First-principles data

At the optB88-vdW//rev-vdW-DF2 level, Ru(EtCp)(dmpd) adsorbed on Ru(0001) precovered with 1.3 dmpd per nm² (1.59 nm² cell, dmpd: 2,4-dimethylpentadienyl) (remark: the same calculation in rev-vdW-DF2 missed its lab check on clean surfaces; it binds differently on the clean surface) shows a ΔE_ads relative to the clean surface (positive = weaker adsorption) of 0.13 eV.
According to rev-vdW-DF2, IrF6 adsorbed on Ir(111) precovered with 7.8 Si per nm² (1.03 nm² cell) (remark: this method missed its lab check on clean surfaces; the surface itself rearranges; an adsorbed state may be short-lived; it may split as it lands; it binds differently on the clean surface) has a ΔE_ads relative to the clean surface (positive = weaker adsorption) of -2.16 eV.
At the optB88-vdW//rev-vdW-DF2 level, CH₃C(O)CHC(CH₂)O on Si-precovered Rh(111) (15.9 Si/nm²) (1.57 nm² cell) (remark: the same calculation in rev-vdW-DF2 missed its lab check on clean surfaces; the clean surface's cell may differ in width) shows a ΔE_ads relative to the clean surface (positive = weaker adsorption) of -0.04 eV.
At the r²SCAN+rVV10//rev-vdW-DF2 level, MoO2Br2 adsorbed on Mo(110) precovered with 7.1 NH per nm² (1.12 nm² cell) (remark: the same calculation in rev-vdW-DF2 missed its lab check on clean surfaces; the layer rearranges into a higher form than its reference, and a lower one may exist; it may split as it lands; the layer has a lower arrangement that the search missed; the search may have missed a lower arrangement of the layer) shows a ΔE_ads relative to the clean surface (positive = weaker adsorption) of 0.70 eV.
At the RPBE//rev-vdW-DF2 level, Al(CH3)2 adsorbed on Al-terminated θ-CuAl2(001) precovered with 2.2 acac per nm² (1.83 nm² cell, acac: acetylacetonate) (remark: the same calculation in rev-vdW-DF2 missed its lab check on clean surfaces; the surface itself rearranges; the layer has a lower arrangement that the search missed; the clean surface's cell may differ in width) shows a ΔE_ads relative to the clean surface (positive = weaker adsorption) of 0.61 eV.
At the RPBE//rev-vdW-DF2 level, atomic H adsorbed on Co/Si-terminated CoSi(100) precovered with 12.8 Si per nm² (1.56 nm² cell) (remark: the same calculation in rev-vdW-DF2 missed its lab check on clean surfaces; the clean surface's cell may differ in width) shows a ΔE_ads relative to the clean surface (positive = weaker adsorption) of -0.41 eV.
At the r²SCAN+rVV10//rev-vdW-DF2 level, cyclo[CCHCHCHCH] adsorbed on Si-terminated C54-TiSi2(111) precovered with 8.8 Si per nm² (1.36 nm² cell) (remark: the same calculation in rev-vdW-DF2 missed its lab check on clean surfaces; the surface itself rearranges) shows a ΔE_ads relative to the clean surface (positive = weaker adsorption) of 0.19 eV.
According to rev-vdW-DF2, Ni(Me-amd)2 adsorbed on Al/Ni-terminated NiAl(110) precovered with 21.9 Ni per nm² (1.64 nm² cell, Me-amd: N,N'-dimethylacetamidinate) (remark: this method missed its lab check on clean surfaces; the surface itself rearranges; the program warned about an electronic state; it binds differently on the clean surface) has a ΔE_ads relative to the clean surface (positive = weaker adsorption) of -0.54 eV.
At the RPBE//rev-vdW-DF2 level, Mo(cyclo[CCHCHCHCHCH]) adsorbed on Si-terminated tetragonal MoSi2(112) precovered with 9.7 Si per nm² (1.24 nm² cell) (remark: the same calculation in rev-vdW-DF2 missed its lab check on clean surfaces; the surface itself rearranges; the layer rearranges into a lower form than its reference; it binds differently on the clean surface) shows a ΔE_ads relative to the clean surface (positive = weaker adsorption) of 0.63 eV.
At the rev-vdW-DF2 level, SiH₂Cl₂(ads) on NiSi(111) (Ni/Si-terminated, precovered with Cp at 1.9 × 10¹⁴ cm⁻²) (1.54 nm² cell) (remark: this method missed its lab check on clean surfaces; an adsorbed state may be short-lived; the clean surface's cell may differ in width) shows a ΔE_ads relative to the clean surface (positive = weaker adsorption) of -0.06 eV.
According to RPBE//rev-vdW-DF2, Sc(CH3NC(CH3)NCH2) adsorbed on Al/Sc-terminated Al3Sc(111) precovered with 12.1 N per nm² (1.16 nm² cell) (remark: the same calculation in rev-vdW-DF2 missed its lab check on clean surfaces; the surface itself rearranges; the layer rearranges into a lower form than its reference; the layer has a lower arrangement that the search missed; may include a further rebuilding of the surface; it binds differently on the clean surface) has a ΔE_ads relative to the clean surface (positive = weaker adsorption) of -2.86 eV.